trigonal Sr3ZrTi2O9 [P-3m1], shear strain of +2.25% between the [11-20] and [0001] directions
functional: optB88-vdW
hole effective mass (harmonic mean over directions): 1.240 m_e

monoclinic Ga3PAs2 [Cm], uniaxial strain ε = -1.2% along [001]
functional: PBE+D3(BJ)
hole effective mass (harmonic mean over directions): 0.145 m_e
elastic strain energy: 0.983 meV per atom
uniaxial tensile stress (negative in compression): -1.145 GPa